Calculated properties

Calculations on the reaction Ni(CH2CHCH2)2* → Ni(CH2CHCH2)* + CH2CHCH2* on Ni-terminated δ-Ni2Si(100) (axes b < a < c) precovered with 22.9 Ni per nm² (surface cell area 1.05 nm²) with harmonic transition-state theory on rev-vdW-DF2 (remark: this method missed its lab check on clean surfaces' barriers; close to its periodic image, so may depend on the cell's size; an adsorbed state may be short-lived; no saddle, as the path falls straight to the products; may be too fast, as any rise to the separated fragments isn't counted) yield a log10 of the forward rate constant in s⁻¹ (200 °C) of 11.0, a log10 of the forward rate constant in s⁻¹ (300 °C) of 11.2 and a log10 of the forward rate constant in s⁻¹ (400 °C) of 11.4.
With PBEsol ΔSCF on r2SCAN+rVV10 geometries, we obtain for an N atom (bonded to 2 H and C, and to Si of the surface) of intact adsorbed EtNH2 on bare Si(100), with buckled dimers (p(2×2)) (coverage 0.85 per nm²) a core-level N 1s binding energy (from the vacuum level of the adsorbate-free surface, calibrated to one measured line) of 406.33 eV.
With PBE0-D3(BJ)/SMD//B3LYP-D4, we obtain for OH⁻ attack on a Ti(OH)3-OTi(OH)3 cluster representing TiO2 with Ti–O bond rupture in aqueous medium (no extra explicit H2O, [etchant] = 1 M, hydrolytic pathway) (remark: this method missed its lab check; the metal has fewer neighbors than in many solids, so may react far more easily than its film; the metal may hold too few waters; with so few waters the barrier may be far off; ωB97M-V's barriers on metals are below measured ones; forms with a further bridge, which can be much lower, were left out) a Gibbs energy barrier at 25 °C (largest rise from the reactants or any minimum reached first) of 38.3 kJ/mol and a log10 of the Eyring rate per bond in s⁻¹ (25 °C, 1 mol/L of etchant) of 6.1.
With DFT (r2SCAN), we obtain for a nearest-neighbor Mg(Si)–O(C) pair in 4H-CSi (4H polytype, charge 0, on the Si site with 4 C at 1.88 to 1.89 Å and the C site with 4 Si at 1.88 to 1.90 Å, atom: O with 3 Si at 1.91 to 1.92 Å and 1 Mg at 2.12 Å, part of the defect) a Bader charge of O (ground state) of -1.69 e.